Calculated properties

* α-cristobalite SiO₂(101) surface with 4.9 OCH₃/nm², band of the antisymmetric deformation of CH3 bonded to O (mixed with the umbrella of CH3 bonded to O; 16 modes per cell), 1.6 nm² cell: DFT (PBEsol) (remark: not checked against measurements) IR intensity per cell with the field normal to the surface 40 km/mol
* clean Si(001)-(2×1) surface, band of the bend of SiH bonded to three Si (2 modes per cell) at the reacting site after the step SnH4(g) → SnH3* + H* (at the two atoms of one dimer (bare Si and bare Si)), 2.4 nm² cell: DFT (PBEsol) (remark: not checked against measurements; the product may have lower forms) IR intensity per cell with the field normal to the surface 1.6 km/mol